With DFT-LDA, we obtain for monoclinic hafnium zirconate (space group Pc) a ΔH_f of -3.99 eV atom⁻¹.
Calculations on a (010)-oriented surface of monoclinic Ag3Zn (space group C2/m) (8.5 Å thick film) with PET-OMat-S (machine-learned potential) yield a surface formation energy of 0.89 J/m2.
With r²SCAN+rVV10, we obtain for trigonal GaInS2 (space group P-3m1) a volume of 23.9 Å³/atom.
Calculations on the (010) surface of CoNiSi2 (space group Pmc21) (5.7 Å film) with r²SCAN yield an electronic density of states near the Fermi level (within about 0.2 eV) of 0.670 states/eV per atom.
With MACE-MPA-0 (machine-learned potential), we obtain for rhombohedral CdS5Zn4 (space group R3m) an arithmetic mean of the Voigt and Reuss shear moduli of 26.63 GPa, an E_Hill of 70.29 GPa, an elastic tensor component C11 of 101.9 GPa, an elastic tensor component C12 of 50.02 GPa, an elastic tensor component C13 of 38.72 GPa and an elastic tensor component C33 of 127.4 GPa.
With r²SCAN, we obtain for the (111) surface of CrAu3 (space group Pm-3m) (4.7 Å film) a spin polarisation in the vicinity of the Fermi level of 43.42 % and a maximum spin magnetic moment on a single atom of 4.052 Bohr magnetons.
With HSE06@PBE, we obtain for the (100) surface of Si3GeSn2 (space group Imm2) (8.2 Å film, hydrogen-capped) a calculated bandgap of 1.51 eV.
Calculations on monoclinic BrCl3Ni2 (space group C2/m) with rev-vdW-DF2 yield a total magnetic moment per atom of 0.67 Bohr magnetons per atom.